Calculations on Ag2Ga2GeO6 (C2/m) with DFT (r2SCAN) yield a highest polar longitudinal frequency of 705 cm-1. With DFT (r2SCAN), we obtain for huntite-type ErAl3(BO3)4 an isochoric specific heat at 298 K of 0.599 J/(g K). With r²SCAN+U, we obtain for the titanium oxide Ti3O5 (C2/m, no. 12) a highest phonon frequency of 817 cm-1, a highest longitudinal phonon frequency at gamma of 817 cm-1, a mean phonon frequency of 380 cm-1, a Debye temperature of the mean phonon frequency of 728 K, a widest phonon gap of 0 cm-1 and a zero point energy of 70.6 meV/atom. Calculations on Be3Mn4Ge3O12S (P-43n) with r²SCAN+U and HSE06 (remark: signs depend on the cell's orientation) yield a piezoelectric stress coefficient (e14) of 0.11 C/m². Calculations on Y3MgRh4 intermetallic (R-3m, no. 166) with DFT (r2SCAN) yield an electron phonon coupling lambda of 0.14, a three lowest branches share of lambda of 31 %, a superconducting temperature of 0.00 K, a superconducting temperature anisotropic of 0.00 K, a Sommerfeld coefficient with phonon enhancement of 7.2 mJ/(K² mol of formula units) and a states of both spins at Fermi level of 0.34 per eV per atom. With DFT (r2SCAN), we obtain for InP3O9 (Cc, no. 9) a vibrational free energy (50 K) of 98 meV/atom, a vibrational free energy (100 K) of 97 meV/atom, a vibrational free energy (200 K) of 89 meV/atom, a vibrational free energy (298 K) of 75 meV/atom, a vibrational free energy (600 K) of 3 meV/atom and a vibrational free energy (1000 K) of -143 meV/atom. Calculations on ordered InSb0.125As0.875 (F-43m, no. 216) with r²SCAN+rVV10 yield a mean phonon frequency of 142 cm-1, a Debye temperature of the mean phonon frequency of 273 K, a widest phonon gap of 0 cm-1, a zero point energy of 26.5 meV/atom and an isochoric specific heat at 298 K of 0.243 J/(g K). With DFT (r2SCAN), we obtain for ordered Cd0.875Zn0.125Te (F-43m, no. 216) a band edge's slope at 300 K (conduction edge at a fixed lattice) of -0.12 meV/K, a band edge's zero point shift (conduction edge at a fixed lattice) of -16 meV and a band edge's shift at 300 K (conduction edge at a fixed lattice) of -46 meV. With r²SCAN with spin–orbit coupling, we obtain for hole carriers in yttrium selenide Y2Se3 (Fddd, no. 70) a Seebeck coefficient at 900 K (doping 1e+18 per cm³) of 643 μV/K, a Seebeck coefficient at 900 K (doping 1e+19 per cm³) of 445 μV/K, a Seebeck coefficient at 900 K (doping 1e+20 per cm³) of 252 μV/K and a Seebeck coefficient at 900 K (doping 1e+21 per cm³) of 91 μV/K. Calculations on layered hexagonal MgMoN2 with DFT (r2SCAN) yield a mean longitudinal polar phonon of 67 meV. Calculations on conduction electrons in SrCa6O(PO4)4 (R-3m, no. 166) with r²SCAN with spin–orbit coupling yield a Seebeck coefficient at 600 K (doping 1e+18 per cm³) of -522 μV/K, a Seebeck coefficient at 600 K (doping 1e+19 per cm³) of -325 μV/K, a Seebeck coefficient at 600 K (doping 1e+20 per cm³) of -145 μV/K and a Seebeck coefficient at 600 K (doping 1e+21 per cm³) of -35 μV/K. With DFT (r2SCAN), we obtain for ordered TiGe0.5Si0.5 (P2_1/m, no. 11) a highest mode slope of 4.9 cm-1/GPa, a highest mode Gruneisen parameter of 1.56, a least Gruneisen parameter of modes from 50 cm-1 of 1.2 and a bulk modulus of 144 GPa.